| formula | case | functional | effective coordination number of N | average bond length of N [Å] |
|---|---|---|---|---|
| GaN, layered hexagonal, buckling suppressed by constraint, cation-site dopants Zn (16.7%) and Hf (16.7%) | clamped to the wurtzite phase's (0001) plane at -2% biaxial strain, one quasi-random Ga32Zn8Hf8N48 cell | r²SCAN+rVV10 | 3.1 | 1.870 |
| GaN, layered hexagonal, buckling suppressed by constraint, cation-site dopants Li (8.33%) and Ti (16.7%) | stress-free, one quasi-random Ga36Ti8Li4N48 cell | r²SCAN+rVV10 | 4.0 | 1.974 |